First-principles data

Calculations on a neutral Te vacancy (site 3 of 7) in Bi2Sb4S2Te7 (P3m1) (45-atom cell) with r²SCAN+D4 yield a computed gap between filled and empty levels of 0.070 eV. With DFT-PBEsol, we obtain for Rh_Nb in monoclinic niobium tetratelluride (C2/c, No. 15) (substituted fraction x = 1/6) a lattice constant a of 9.259 Å, a lattice constant b of 9.187 Å, a lattice constant c of 6.799 Å, a mean distance from the doped site to its 8 nearest neighbours of 2.796 Å and a change in volume per atom of 0.692 %. With DFT-r2SCAN, we obtain for a (110)-oriented monoclinic Zr3Se4 surface (C2/m, No. 12) (film thickness 10.4 Å) a density of states within about 0.2 eV of the Fermi level of 0.485 states/eV per atom. Experimentally, bulk ThPt2B2C (LuNi2B2C type, I4/mmm) has a band gap of 0 eV (a metal, no gap). With SOGGA, we obtain for the (100) surface of ThPt2B2C (I4/mmm) (3.8 Å film) a computed band gap of 0.00 eV. Calculations on cubic Al12Re (Im-3, No. 204) with HSE12s yield a density of states within about 0.4 eV of the Fermi level of 0.201 states/eV per atom. With DFT-r2SCAN, we obtain for the (110) surface of NaCNS (Pnma) (9.6 Å film) a surface energy of 0.27 J/m². With DFT-PBEsol, we obtain for Sc3IrRh2Sn3 (P-62m) a lowest optical phonon at the zone centre (negative if imaginary) of 89.47 cm⁻¹. With DFT-r2SCAN, we obtain for a neutral O vacancy (next to 3 Y and 1 Zr) in Y6ZrO12 (R-3) (38-atom cell) a density of states within about 0.4 eV of the Fermi level of 0.636 states/eV per atom. With BEEF-vdW, we obtain for tetragonal MgLiFrTe2 (I-4m2, No. 119) (remark: doubtful: it includes the strain energy of another functional's geometry) an energy of formation of -1.07 eV per atom. Calculations on As_Se (site 2 of 3) in monoclinic V2NiSe6 (C2/m, No. 12) (substituted fraction x = 1/18) with DFT (LDA) (remark: doubtful: it includes the strain energy of another functional's geometry) yield a substitution energy of 0.99 eV. Calculations on a (010)-oriented orthorhombic Ni4Pt3Fe surface (Immm, No. 71) (film thickness 5.6 Å) with DFT-HSE06 yield a density of states within about 0.2 eV of the Fermi level of 0.274 states/eV per atom and a largest spin moment on one atom of 3.647 μB. With DFT-PBEsol, we obtain for a thin (010)-oriented layer of AgRhSr4 (approximately 14 Å thick, indexed in the ordered unit cell, with La on the outermost Sr sites) a density of states within about 0.2 eV of the Fermi level of 0.864 states/eV per atom.